Computed values

According to DFT-r2SCAN, the (110) surface of Nb5Mn4P4 in I4/m (ending in half a plane of Nb over Nb and P) has a vertical relaxation of surface niobium (negative towards the centre of the slab) of -0.10 Å.
According to DFT-r2SCAN, the monoclinic Ba2BiIr3O12(20-1) surface in C2/m, #12 (terminated by a half-occupied layer of Bi, with Ba beneath) has a vertical relaxation of surface bismuth (negative towards the centre of the slab) of -0.24 Å.
According to DFT-r2SCAN, the orthorhombic Mg2Cu(011) surface in Fddd, #70 (Mg-terminated, with Cu beneath) has a vertical relaxation of surface magnesium (negative towards the centre of the slab) of -0.02 Å.
According to DFT-r2SCAN, the cubic holmium monosulfide(100) surface in Fm-3m, #225 (HoS-terminated, with HoS beneath) has a vertical relaxation of surface holmium (negative towards the centre of the slab) of -0.20 Å and a vertical relaxation of surface sulfur (negative towards the centre of the slab) of 0.17 Å.
At the DFT-r2SCAN level, the (100) surface of Pb2MgWO6 in Fm-3m (ending in half a plane of Pb2O2 over MgWO4) shows a vertical relaxation of surface oxygen (negative towards the centre of the slab) of 0.05 Å and a vertical relaxation of surface lead (negative towards the centre of the slab) of -0.37 Å.
At the DFT-r2SCAN level, the tetragonal GdAu2Si2(001) surface in I4/mmm, #139 (terminated by a half-occupied layer of Gd, with Si beneath) shows a vertical relaxation of surface gadolinium (negative towards the centre of the slab) of -0.40 Å.
At the DFT-r2SCAN level, the B2 LiHg(111) surface (terminated by a half-occupied layer of Hg, with Li beneath) shows a vertical relaxation of surface mercury (negative towards the centre of the slab) of -0.30 Å.
According to DFT-r2SCAN, the orthorhombic palladium dioxide(110) surface in Pnnm, #58 (O-terminated, with O and 2 Pd beneath) has a vertical relaxation of surface oxygen (negative towards the centre of the slab) of 0.04 Å.
At the DFT-r2SCAN level, the cubic copper(I) hexafluoroantimonate(100) surface in Fm-3m, #225 (F-terminated, with CuSbF4 beneath) shows a vertical relaxation of surface fluorine (negative towards the centre of the slab) of 0.06 Å.
At the DFT-r2SCAN level, the orthorhombic Sc2Mo3Si4(010) surface in Pnma, #62 (Si-terminated, with Sc beneath) shows a vertical relaxation of surface silicon (negative towards the centre of the slab) of 0.03 Å.
According to DFT-r2SCAN, the monoclinic Rh3Te4(100) surface in C2/m, #12 (terminated by a half-occupied layer of Rh, with Te beneath) has a vertical relaxation of surface rhodium (negative towards the centre of the slab) of -0.26 Å.
According to r²SCAN+rVV10, the triclinic C22H18CuN10O14S4(1-10) surface in P-1, #2 (O-terminated, with a half-occupied layer of O2N2H2, H, C2O and N beneath) has a vertical relaxation of surface oxygen (negative towards the centre of the slab) of -0.06 Å.
At the DFT-r2SCAN level, the orthorhombic Ti3Sn(110) surface in Cmcm, #63 (Ti-terminated, with Sn beneath) shows a vertical relaxation of surface titanium (negative towards the centre of the slab) of -0.09 Å.
At the DFT-r2SCAN level, the (100) surface of NiPt3 in P4/mmm (ending in half a plane of Pt over NiPt) shows a vertical relaxation of surface platinum (negative towards the centre of the slab) of -0.23 Å.
According to DFT-r2SCAN, the monoclinic BaSr4O5(010) surface in C2/m, #12 (BaSr4O5-terminated, with BaSr4O5 beneath) has a vertical relaxation of surface strontium (negative towards the centre of the slab) of -0.15 Å and a vertical relaxation of surface barium (negative towards the centre of the slab) of 0.08 Å.
At the DFT-r2SCAN level, the monoclinic magnesium thiogallate(100) surface in C2/c, #15 (S-terminated, with a half-occupied layer of S, S, Ga, 2 Ga, a half-occupied layer of S and 2 S beneath) shows a vertical relaxation of surface sulfur (negative towards the centre of the slab) of -0.17 Å.